FE Hf$_{0.5}$Zr$_{0.5}$O$_2$(111) (Pca2_1) between (111)-oriented rhodium plates with no voltage across them, 6 cation planes thick, ordered alloy, fcc Rh strained to fit the film, abrupt single-domain model, polarization counted from cubic fluorite, with 1/2 O removed for each outermost cation at its top interface, polarized toward the top interface, at the interface that the polarization points away from; r2SCAN+rVV10 (remark: not checked against measurements); interfacial Hf–Rh contact density (Hf in the film, Rh in the electrode): 15.5 per nm²; shortest Hf(film)–Rh(electrode) distance: 2.96 Å; average Hf(film)–Rh(electrode) bond length: 3.39 Å